First-principles data

Hf₂Cu (space group C2/m) by r²SCAN => volume-normalized absorption cross section of a small nanosphere in water (400–700 nm) 17 μm²/μm³, volume-normalized absorption cross section of a small nanosphere in water (700–1350 nm) 4.3 μm²/μm³
Ta₂NbPt (space group P4₂/mmc) by r²SCAN => volume-normalized absorption cross section of a small nanosphere in water (400–700 nm) 9.5 μm²/μm³, volume-normalized absorption cross section of a small nanosphere in water (700–1350 nm) 3.3 μm²/μm³